beta-silicon nitride, P_Si, charge +1 | r²SCAN | Bader charge of one N atom 3.4 Å from the defect center -2.31 e